First-principles data

When unstrained Xe (fcc, Fm-3m) is measured, the exciton binding energy is 1.02 eV (Wannier series Rydberg, fitted for n >= 2). When unstrained Xe (solid, Fm-3m) is measured, the refractive index is 1.485 (at 589 nm, 80 K). According to HSE06+BSE, Xe (space group P63/mmc) (-3.6% biaxial strain in the (0001) plane, other dimensions held) has a binding energy of the lowest Q = 0 exciton of 1.350 eV, a photon energy of the first optically allowed exciton resonance of 6.009 eV and an index of refraction at 589 nm (excitons included) of 1.611. According to vdW-DF2, WMoSSe3 (space group P21/m) has an electron effective mass of 0.77 m₀. At the r2SCAN level, Li2SiSeO6 (space group R3) shows a hole eff. mass (directional harmonic avg.) of 2.971 m₀, a Hill-averaged shear modulus GH of 60.98 GPa, an E_VRH of 154.7 GPa, a C11 of 363.7 GPa and a C12 of 117.2 GPa. At the CAM-B3LYP level, ScNi2TaO6 (space group R3) shows a bulk modulus of 197 GPa. At the PBEsol level, Mg2BeCd2HgS6 (space group Pm) shows a computed band-gap energy of 1.58 eV. According to HSE06, ZnSnAsP (space group I2_12_12_1) (ε_[100] = +1.2%, uniaxial) has a lattice constant a of 5.823 Å, a length of lattice vector b of 5.758 Å, a unit-cell edge length c of 11.52 Å, a volumetric mass density of 4.986 g/cc, a mean NN distance of 2.458 Å and a minimum first-shell distance around P of 2.408 Å. At the PBEsol+D3(BJ) level, Cd3In (space group Pm-3m) shows a computed band-gap energy of 0.00 eV. At the PET-OMAD-S (machine-learned potential) level, Pd2AlPb3 (space group Fmm2) shows a min. optical phonon freq. at Γ (imag. as negative) of 29.36 cm⁻¹.